Calculated properties

Task: estimate the r2SCAN result for stage-2 lithiated graphite (LiC12).
Answer: DOS near E_F (about ±0.4 eV) 0.121 states/eV per atom

Task: estimate the PBEsol result for Cl_O (site 1 of 4) in orthorhombic ordered Hf0.5Ti0.5O2 [Pmn21, #31] (site fraction 1/16).
Answer: total magnetic moment per cell 0.999 Bohr magnetons and max. atomic spin moment m_s 0.289 Bohr magnetons

Q: What does PET-MAD-S 1.6+D3(BJ) (machine-learned potential) give for monoclinic ordered Mg0.5Zn0.5Cl2 [C2/m, #12]?
A: The mean atomic volume is 21.5 Å³ per atom.

Q: What does PBEsol give for tetragonal LiAgCl2 [P4/mmm, #123] (remark: doubtful)?
A: The static k value is 36.4.